optB88-vdW//rev-vdW-DF2 run on SiI3OC(CH3)(CHC(CH3)(O)) adsorbed on Ni/Si-terminated NiSi(111) (remark: the same calculation in rev-vdW-DF2 missed its lab check on binding energies; a lower, chelated state may have been missed) finished: harmonic free energy of adsorption at 10 Pa (200 °C) = -0.93 eV, harmonic free energy of adsorption at 10 Pa (300 °C) = -0.60 eV, harmonic free energy of adsorption at 10 Pa (400 °C) = -0.28 eV